crystal & space group & system & method & remark & result & experimental value \\
\hline
(010)-oriented C2 Si1 Zr1 surface & Pmc2$_1$ & film thickness 18.7 Å & GGA-PBE & doubtful: the average over energy may be far from the value at the Fermi level itself, and can even change the other way & density of states within about 0.2 eV of the Fermi energy 0.037 states/eV per atom & - \\
Ga5PAs4 & Cm & neutral P-on-As antisite (site 2 of 4), 30-atom cell & GGA-PBE & - & calculated widest band gap in the vicinity of the Fermi level 0.888 eV; calculated HOMO-LUMO gap 0.888 eV & GaP0.2As0.8 (alloy, F-43m): band gap = 1.67 eV (polycrystal, 1e+17 carriers per cm³, 300 K, direct, electroreflectance) \\